| Compound | Symmetry | Functional | Volume [Å³ per atom] |
|---|---|---|---|
| AgCuZnSnSe4 | I-4 | r²SCAN | 24.7 |